First-principles data

NbAg2 in #191, using the NbCu2 cell parameters | OFR2 | DOS near E_F (about ±0.2 eV): 0.248 states/eV per atom | Fermi-surface average of v_F: 7.209 10⁵ m/s
SiCl4 (silicon tetrachloride) in #217, pressure: 2 GPa | MN15-L | computed E_gap: 6.04 eV
Sc3Ag2 in #139 | PET-OMat-S (machine-learned potential) | C44: 50.76 GPa | VRH Poisson's ratio: 0.301 | polycrystalline P-wave velocity: 4.454 km s⁻¹ | speed of sound (shear waves, polycrystal): 2.378 km s⁻¹ | Debye temperature from elastic constants: 284.6 K
1T-niobium disulfide in #164, uniaxially strained by -1% along [11-20] | rev-vdW-DF2 | average volume per atom: 18.8 Å^3/atom
Pb5Se5O in C2/m | DFT-HSE06 (remark: doubtful: it includes the strain energy of another functional's geometry) | E_f: -0.40 eV per atom
Ni8CuAu3 in #187, pressure: 6 GPa | PBEsol+DMFT | largest paramagnetic-state d-shell local moment at long times: 0.410 μB | maximum instantaneous local moment of a d shell: 1.030 μB | quasiparticle mass enhancement: 2.496
MgScInSiO6 in #146 | BEEF-vdW (remark: doubtful) | hole effective mass (harmonic mean over directions): 3.052 m_0
Cs2KHS2O8 in #12 | r2SCAN+D3(BJ)-ATM | effective mass of electrons: 0.49 m_0
Tl2PuCl6 in #164 | DFT-PBEsol (remark: doubtful) | hole effective mass (harmonic mean over directions): 4.688 m_0
Sn6Se5 in #12 | DFT-HSE06 (remark: doubtful: it includes the strain energy of another functional's geometry) | E_f: -0.25 eV per atom
Pb2HfSnO6 in #123 | DFT-r2SCAN | E_f: -2.21 eV per atom
Ag4Bi in #12 | PET-MAD-S 1.6 (machine-learned potential) | lowest optical-branch frequency at the BZ center (negative for an imaginary mode): 60.96 1/cm